1. a-GaZnO (Ga:Zn = 5:1), Ga atom (bonded to 4 O at 1.84 to 1.89 Å) (the higher in coupling of 2 such), quenched, defect-free, sample ID 7: r2SCAN meta-GGA (remark: such values missed their lab check; a learned potential made the glass) ⁷¹Ga C_Q 15.1 MHz, EFG tensor asymmetry 0.44